Computed values

At the PBEsol with spin-orbit coupling level, CaAgBi (Pnma) shows an inversion energy by PBEsol (negative if inverted) of -0.60 eV.